First-principles data

With HSE06-D3(BJ)//r2SCAN+rVV10, we obtain for the reaction N-H* + N-Ta(NH2)4* → (N)2Ta(NH2)3* + NH3 (condensation; following N-H* + TaCl5 → N-TaCl4* + HCl and then N-TaCl4* + NH3 → N-TaCl3(NH2)* + HCl and then N-TaCl3(NH2)* + NH3 → N-TaCl2(NH2)2* + HCl and then N-TaCl2(NH2)2* + NH3 → N-TaCl(NH2)3* + HCl and then N-TaCl(NH2)3* + NH3 → N-Ta(NH2)4* + HCl; the grafted Ta is bonded to one N of the surface) on AlN(10-10) with full NH2 coverage of the surface Al sites and full H coverage of the surface N sites (one per site) (0.93 nm² cell) (remark: not checked against measurements; a surface group had already gained or lost an atom, unlike in the equation; the starting fragment isn't quite the equation's) an E_a from an intermediate of 0.55 eV and an E_a,rev (from an intermediate) of 0.55 eV.
Calculations on the reaction Si-N + CH3OH → Si-OCH3 + H-N of one molecule with one Si-N bond in amorphous Si2N2O (at one 1.74 Å bond picked for a low product, with the attacked Si bonded to 1 O and 3 N, and the leaving N to 3 Si at angles of 115° and 121° to the bond) with PBE0-D3(BJ) on r2SCAN+rVV10 geometries (remark: barely checked against measurements; a learned potential made the glass; other bonds change too; probably about 0.2 eV too low, to judge by coupled cluster on molecules; includes the molecule's move from another atom, where it may react more easily; the attacked bond doesn't fully break) yield a transition-state energy above the molecule's lowest state beside the bond of 1.70 eV.
With RPBE//r2SCAN+rVV10, we obtain for the reaction NH* → N* + H* (decomposition of an adsorbed fragment; the group's H moves to a surface Ge atom that is bonded to its site) bridging neighbouring atoms of two dimers in one row (Si and Si) on otherwise clean Si0.5Ge0.5(001)(2×1) of an unrelaxed epilayer lattice-locked to silicon, −2.0% biaxial strain (2.36 nm² cell) (remark: r2SCAN+rVV10 missed its lab check on barriers; one random arrangement of the alloy; the surface rearranged as it relaxed) an activation energy of 2.04 eV and a reverse reaction barrier of 1.24 eV.
With HSE06-D3(BJ)//r2SCAN+rVV10, we obtain for the etch step (*Si)2(*SiF)SnF + HF(g) → (*Si)2SnF2 + *SiHF (HF breaking the Sn-Si dimer bond; Sn in place of the reacting Si atom) on Si(100)-(2×1), with one F on each dimer atom (1.18 nm² cell) (remark: r2SCAN+rVV10 missed its lab check on barriers) an energy barrier from the adsorbed reactants to the transition state of 1.53 eV.
Calculations on the reaction Hf-O + H2 → Hf-H + H-O of one molecule with one Hf-O bond in La2Hf2O7 (amorphous) (at one 1.98 Å bond picked for a low transition state, with the attacked Hf bonded to 6 O, and the leaving O to 1 Hf and 2 La at angles of 106° and 128° to the bond) with r2SCAN on r2SCAN+rVV10 geometries (remark: barely checked against measurements; a learned potential made the glass; other bonds change too; probably about 0.2 eV too low, to judge by coupled cluster on molecules; the search is unsure in glasses with a metal; the attacked bond doesn't fully break) yield a transition-state energy above the molecule's lowest state beside the bond of 0.69 eV.
With r2SCAN+rVV10, we obtain for the reaction Zn-O + H2 → Zn-H + H-O of one molecule with one Zn-O bond in InGaZnO4 (amorphous) (at the bond with the lowest transition state found) (remark: barely checked against measurements; a learned potential made the glass; probably about 0.2 eV too low, to judge by coupled cluster on molecules; the search is unsure in glasses with a metal; reducing the cations instead may be far more favourable) a transition-state energy above the molecule's lowest state beside the bond of 0.91 eV.
Calculations on the reaction OMe* + H* → MeOH (ligand's removal by adsorbed hydrogen; following MeOH → OMe* + H*) on bare Al(111) facet (1.10 nm² cell) with RPBE//r2SCAN+rVV10 (remark: not checked against measurements) yield an activation energy of 0.84 eV and a reverse reaction barrier relative to the adsorbed product state of 0.70 eV.
Calculations on the reaction Sb (second layer) + Si (top layer) → Sb (top layer) + Si (second layer) (direct exchange between the top two layers; the two bonded atoms swap places directly, with no adatom or vacancy to help) on adsorbate-free Si(001)-(2×1) (2.36 nm² cell) with HSE06-D3(BJ)//r2SCAN+rVV10 (remark: not checked against measurements; a bare dimer is flat rather than buckled in some state; its electronic state is in doubt) yield an E_a,fwd, largest local-minimum-to-saddle rise of 1.02 eV and an E_rev‡, largest minimum-to-saddle rise of 2.17 eV.
With rev-vdW-DF2//r2SCAN+rVV10, we obtain for the reaction Sb (adatom) + P (top layer) → Sb (top layer) + P (adatom) (an adatom's exchange into the top layer) on clean InP (110) (1.47 nm² cell) (remark: not checked against measurements) an activation energy of 0.89 eV and an E_a,rev (from an intermediate) of 0.43 eV.
With HSE06-D3(BJ)//r2SCAN+rVV10, we obtain for the etch step (*O)SiF3 + HF(g) + MeOH(g) → *OH + CH3OH(g) + SiF4(g) (HF breaking the last Si-O back bond, with MeOH as the proton's relay; once the site has reacted with 1 HF) on OH-terminated α-quartz SiO2(0001) (geminal silanols, 9.7 OH/nm²) (1.44 nm² cell) (remark: r2SCAN+rVV10 missed its lab check on barriers) an energy barrier from the adsorbed reactants to the transition state of 1.32 eV, an E(TS) − E(separated reactants) of 0.02 eV, an activation energy of the reverse reaction starting from the adsorbed products of 0.77 eV and an effective activation energy E_a,eff (largest rise from any state to any subsequent state, desorption included) of 1.32 eV.
Calculations on the reaction Ge-H* + Si2Cl6 → Ge-Si(SiCl3)Cl2* + HCl (ligand exchange on a hydrogen-ended surface; SiCl3 = trichlorosilyl) on Ge(111), with one H on each top Ge atom (1.25 nm² cell) with r2SCAN+rVV10 (remark: not checked against measurements) yield an activation barrier from the adsorbed state of 2.08 eV, an apparent activation energy (TS relative to the separated reactants) of 1.75 eV, a reverse reaction barrier relative to the adsorbed product state of 1.56 eV and an E_a,overall incl. desorption (largest energy increase from any state to a later one) of 2.08 eV.
With HSE06-D3(BJ)//r2SCAN+rVV10 with a ωB97M-V cluster correction, we obtain for the reaction SiH2Cl2(g) → SiH2Cl* + Cl* (dissociative adsorption; SiH2Cl goes to the P atom and Cl to the Ge atom) at the two atoms of one dimer (bare Ge and bare P) on H-terminated Ge(001)-(2×1) except at the reaction site (2.56 nm² cell) (remark: r2SCAN+rVV10 missed its lab check on barriers) an activation barrier from the adsorbed state of 0.53 eV, an apparent activation energy (TS relative to the separated reactants) of 0.01 eV, a reverse reaction barrier of 0.33 eV and an overall kinetic barrier (largest cumulative energy climb between any state and a later one) of 0.53 eV.